Simulation summary

* diamond cubic Si, complex formed by Bi at a substitutional site and a Si interstitial, charge 0, spin 1/2, about Cs symmetry, nucleus: Si with 4 Si at 2.29 to 2.45 Å and 1 Bi at 3.06 Å, part of the defect, 3.06 Å from the atom with the most spin: HSE06 (remark: the isotropic part lacks core polarization) ²⁹Si A-tensor principal component of least magnitude -3.94 MHz, intermediate-magnitude principal value of the ²⁹Si hyperfine tensor -4.11 MHz, ²⁹Si principal hyperfine coupling constant of largest magnitude -26.6 MHz
* 4H-CSi, complex formed by P on the Si site and Sc on the Si site, 4H polytype, charge +1, spin 1/2, on the quasi-cubic site of Si and the quasi-cubic site of Si, about C1 symmetry, nucleus: Si with 4 C at 1.86 to 1.90 Å, 1.88 Å from the atom with the most spin: HSE06 (remark: the isotropic part lacks core polarization) ²⁹Si A-tensor principal component of least magnitude 25.9 MHz, intermediate-magnitude principal value of the ²⁹Si hyperfine tensor 26.9 MHz, ²⁹Si principal hyperfine coupling constant of largest magnitude 27.8 MHz